DFT results

## cubic Cu in Fm-3m, #225, Al_Cu + O_i defect complex, separated by 3.24 Å, 3 host atoms adjacent to both, 6 Cu around O, 108-site supercell
r2SCAN meta-GGA results
excess relaxation volume of the pair over the two separated defects combined: 0.0 Å^3
greatest distance moved by a host atom: 0.20 Å
Al Bader charge: 1.69 e
shortest Al-Cu interatomic distance: 2.50 Å
Al off-site displacement: 0.09 Å
O Bader charge: -1.15 e

## cubic Al in Fm-3m, #225, Ti_Al + H_i defect complex, separated by 1.80 Å, 3 host atoms adjacent to both, 3 Al around H, 108-site supercell
r2SCAN meta-GGA results
excess relaxation volume of the pair over the two separated defects combined: -0.5 Å^3
greatest distance moved by a host atom: 0.13 Å
Ti Bader charge: 0.97 e
shortest Ti-Al interatomic distance: 2.81 Å
Ti off-site displacement: 0.02 Å
H Bader charge: -1.12 e